First-principles data

We ran DD-PBE0 on HSE06 geometries on P on Si's site next to a vacancy of Si in 4H-SiC (P63mc) (4H polytype, charge -2, spin 1/2, on the hexagonal site of Si and the quasi-cubic site of Si, about C1 symmetry, nucleus: P with 4 C at 1.70 to 1.85 Å, part of the defect, 3.73 Å from the atom with the most spin) (remark: the isotropic part lacks core polarization) and found that its isotropic ³¹P hyperfine coupling constant is -3.69 MHz and its anisotropic part of the ³¹P hyperfine tensor, (A∥ − a_iso)/2 is 0.46 MHz.

When the first transition state in the aqueous cleavage of the Si-Sn bond of SiH3-SnH3 (a cluster model of SiGeSn) by F⁻ (3 further explicit waters, etchant at 1 mol/L, associative path; at this point: Si-F forms) is calculated with B3LYP-D4/C-PCM, the r(Si–Sn_leaving) is 2.630 Å, the modulus of the imaginary frequency ω_i is 121 cm^-1, the silicon–fluorine separation along the forming bond is 2.311 Å and the angle of the bond being formed to the leaving-group bond is 180 °.

We ran B2GP-PLYP-D3(BJ)//ωB97X-D3(BJ) on the gas-phase dissociative electron attachment e⁻ + Ir(OH) → Ir⁻ + OH (remark: not checked against measurements) and found that its thermochemical reaction threshold ΔE(0 K) is 1.81 eV.

We ran GGA-PBEsol on tetragonal (P42/nmc) ZrO2 with Sc on 6.25% of the cation sites and V on 6.25% of the cation sites (stress-free, one quasi-random Zr28Sc2V2O64 cell) (remark: not checked against measurements; the tetragonal cell is distorted, and is tetragonal only on average) and found that its shortest edge length of the pseudo-cubic unit cell is 5.063 Å, its b_pc (a_pc ≤ b_pc ≤ c_pc) is 5.084 Å and its max(a_pc, b_pc, c_pc) is 5.175 Å.